Computed values

Within HISS, an O vacancy near the interface of amorphous ZrO2 on amorphous Al2O3 (0.3 Å into the amorphous Al2O3 from interface 2, at a site bonded to 1 Al + 2 Zr) (remark: one site in one model; a metastable level in HSE06; the same calculation in HSE06 missed its lab check) is found to have a transition level above valence band of amorphous ZrO2 (+1/0) of 4.04 eV.